| Formula | Space group | Theory | Interband part of Im ε(ω) at a photon energy of 3 eV | Interband part of Im ε(ω) at a photon energy of 5 eV |
|---|---|---|---|---|
| Bi3Y4P | Cmmm | r2SCAN+rVV10 | 14 | 9.8 |